amorphous Al2O3 with 7.2 OH/nm², reaction [C2H5O]* + Ru(tmm)(CO)3 → [C2H5O]Ru(tmm)(CO)2* + CO (Ru(tmm)(CO)3 = tricarbonyl(trimethylenemethane)ruthenium) at a full inhibitor layer of ethanol (bound by EtOH + OH* → C2H5O* + H2O; 5.4 per nm²), less one molecule per cell,, surface cell area 1.11 nm²
functional: ωB97M-V//r²SCAN+rVV10
remark: not checked against measurements; a spectator ligand has slipped on or left its metal; from a constrained structure, not a true saddle; one patch of a glass that a learned potential made; the slab has a lower form; the true top may be higher
transition-state energy relative to the separated reactants: 1.45 eV
energy barrier with respect to the adsorbed state: 2.23 eV

In-Ga-Zn oxide (amorphous, 1:4:1 metal atomic ratio), O atom (neighbours Ga at 1.82 Å (which has 3 O), Ga at 1.84 Å (4 O); 2.78 Å from the defect) at an O vacancy (charge 0; the missing O was bonded to 1 In and 2 Ga; nearest metals Ga at 1.6 Å, Ga at 1.7 Å, In at 2.0 Å, Ga at 3.0 Å and Ga at 3.3 Å)
functional: HSE06 ΔSCF on r²SCAN geometries
remark: not checked against measurements; a learned potential made the glass
O 1s XPS binding energy shift vs. the mean over O atoms in the defect-free film: -0.48 eV

a-SiOC (9 at.% C, H-free, Si42C10O64 supercell), reaction Si-O + HCl → Si-Cl + H-O of one molecule with one Si-O bond, scission of one 1.65 Å bond chosen for its low-lying transition state, with 3 O and 1 C around the attacked silicon and 2 Si subtending 92° at the leaving oxygen
functional: rev-vdW-DF2 on r²SCAN+rVV10 geometries
remark: the same calculation in r2SCAN+rVV10 missed its lab check on reaction energies; the glass is a bond-switching model
net reaction energy E_rxn (reference: molecule in vacuum and empty glass matrix, negative values favorable): -0.32 eV

In-Ga-Zn oxide (amorphous, 1:2:1 metal atomic ratio), Ga atom (bonded to 4 O; 3.28 Å from the defect) at an O vacancy holding one H (charge -1; as H on metal; the missing O was bonded to 1 In, 2 Ga and 1 Zn; nearest metals Ga at 1.6 Å, In at 1.8 Å, Ga at 2.1 Å, Zn at 2.6 Å and Zn at 3.6 Å)
functional: DFT-r2SCAN
remark: such values missed their lab check; a learned potential made the glass; metals trap two of the electrons, and in HSE06 such forms are almost never as stable as charge +1
quadrupole interaction constant C_Q of the ⁷¹Ga nucleus: -10.0 MHz
asymmetry ηQ of the quadrupole coupling tensor: 0.50

gas-phase reaction Si(nPr)Cl3 + H2O → SiCl3(OH) + C3H8
functional: transition-state theory on ωB97M-V//PBE0-D3(BJ)
remark: not checked against measurements; the barrier from the reactants' complex may be much higher
decadic logarithm of the rate per molecule (s⁻¹) at T = 200 °C with 100 Pa of the co-reactant: -18.9
decadic logarithm of the rate per molecule (s⁻¹) at T = 300 °C with 100 Pa of the co-reactant: -15.2
decadic logarithm of the rate per molecule (s⁻¹) at T = 400 °C with 100 Pa of the co-reactant: -12.6

two-step (AB) thermal ALD of Mo on single-crystal Mo(110), A = MoOCl3, B = (CH3)3CNH2, doses: 10 Pa for 2 s then 100 Pa for 10 s, with 5 s purges
functional: a mean-field microkinetic model on rev-vdW-DF2 (worse than guessing on published processes)
remark: this model missed its lab check; saturation is unsure, as dense layers rebuild the surface; no growth of Mo; that may be false, as this functional puts deposition too far uphill
net growth per cycle (GPC) of Mo at 100 °C: 0.00 atoms/nm²
net growth per cycle (GPC) of Mo at 200 °C: 0.0061 atoms/nm²
net growth per cycle (GPC) of Mo at 300 °C: 0.14 atoms/nm²

H-transfer step from adsorbed Cu(C2H5) to the Cu(111) surface, Cu(C2H5)* → Cu(C2H4)* + H*
functional: harmonic transition-state theory on optB88-vdW//rev-vdW-DF2
remark: the same calculation in rev-vdW-DF2 missed its lab check on barriers; the barrier may be too low, as DFT didn't follow the whole path
log10 of the rate constant of the forward reaction in s⁻¹ at 200 °C: 4.4
log10 of the rate constant of the forward reaction in s⁻¹ at 300 °C: 5.8
log10 of the rate constant of the forward reaction in s⁻¹ at 400 °C: 6.8
base-10 logarithm of the per-site reverse rate constant in s⁻¹ at 300 °C and unit coverages: 4.3

C2H⁺ formation from gas-phase C2H2 (e⁻ + C2H2 → C2H⁺ + H + 2e⁻), parent molecule: acetylene
functional: B2GP-PLYP-D3(BJ)//ωB97X-D3(BJ)
remark: this method's mean absolute error is over its lab check's limit
0 K thermochemical threshold energy: 17.23 eV

4H phase of LaYbO3, cell relaxed at zero pressure
functional: DFT-PBEsol
remark: not checked against measurements; the 4H hexagonal cell is probably only metastable; the 4H hexagonal cell's phonons weren't tested
E − E_perovskite: 592.0 meV per formula unit

BH3 on fluorinated m-HfO2(-111), surface F density 18.3 × 10¹⁴ cm⁻², 0.76 intact molecules per nm²
functional: rev-vdW-DF2//r²SCAN+rVV10
remark: not checked against measurements; counts from the monomer, though the vapour can be largely dimers; the surface is metastable, as it has a lower form
ΔE_ads (negative means binding): -0.67 eV

H2O on amorphous SiO2 with 4.1 OH/nm², 0.69 intact molecules per nm²
functional: RPBE-D3//r²SCAN+rVV10
remark: the same calculation in r2SCAN+rVV10 missed its lab check; one small patch, and a learned potential made the glass; the surface is metastable, as it has a lower form
ΔE_ads (negative means binding): -0.68 eV

TiO2 (rutile phase, 8-f.u. supercell, 1 Ti replaced with Ge), epitaxial (110) film, -2% misfit strain, C2/m phase, ideal rutile frame with a ≤ b
functional: DFT (LDA)
remark: the same calculation in PBEsol on the r2SCAN+rVV10 structure missed its lab check; for one orientation of the dopants
ion-clamped dielectric constant in the a direction: 6.63
ε^∞_bb: 6.63
electronic (ion-clamped) permittivity along c: 7.87

CF3 adsorbate on the clean (111) surface of iridium, 0.98 intact molecules per nm²
functional: vdW-DF2
d_min(C_ads-Ir_surf): 2.11 Å

aluminum antimonide (AlSb) (space group F-43m, cubic), γ-line for a rigid shift of 1/2[1-10] on the (111) plane, shuffle set, p = 2×10²⁰ cm⁻³
functional: PBEsol on r²SCAN geometries
remark: not checked against measurements
γus (normal relaxation only): 808 mJ/m²

MnP-type RhSi(011) slab with one Sn-for-Si substitution 2.6 Å from its Si-terminated surface, shortest axis b, longest axis c
functional: rev-vdW-DF2
height of Sn relative to the top atomic plane of the clean surface: -2.35 Å
off-site relaxation distance of tin: 0.21 Å
shortest Sn–Rh distance: 2.57 Å
shortest Sn–Si distance: 2.84 Å
net charge on tin (Bader partitioning): 0.79 e
maximum host-atom displacement: 0.47 Å

Sn(NMe2)4 adsorbed on bare Pt(111), 0.94 intact molecules per nm²
functional: r²SCAN+rVV10
remark: partly dissociated, with a bond stretched by over 18%
q_ads (Bader, net): 0.38 e
adsorbate-induced work-function shift, Δφ: -1.50 eV